Simulation summary

## [B(HO2)(OH)3]- in aqueous media, tetrahedral, singlet, ligand bound by 1 O, protonated at O; ligand, in any protonation state: peroxide
B3LYP-D4/C-PCM with no outer waters results
B-O(ligand) coordination bond length: 1.526 angstrom
shortest B–O(hydroxo) bond distance: 1.458 angstrom
maximum B–OH bond distance: 1.465 angstrom